Task: estimate the r2SCAN+rVV10 result for CeAu2Cl6 (cerium gold chloride) in C2/c.
Answer: occupied Cl 3p band centre relative to E_F -3.02 eV

Q: What does DFT-r2SCAN give for the Ti-V-Ni compound Ti3VNi12 in P4/mmm?
A: The Ti-3d N(E_F) per eV per Ti atom is 0.14, the V-3d N(E_F) per eV per V atom is 1.54 and the Ni-3d N(E_F) per eV per Ni atom is 0.14.